Computed values

compound & system & theory & remark & E(triplet) − E(singlet) [eV] \\
\hline
nonpolar o-phase (Pbcn) Hf$_{0.5}$Zr$_{0.5}$O$_{2}$ (011) film with 8 layers of metal ions and vacuum on both sides & Miller indices referred to a 4.9 × 5.7 × 5.2 Å cell, alternating Hf and Zr planes, 2 H$_{2}$O adsorbed per 38 Å² cell on each surface & r2SCAN+rVV10 & not checked against measurements; only metastable; rough & 5.3 \\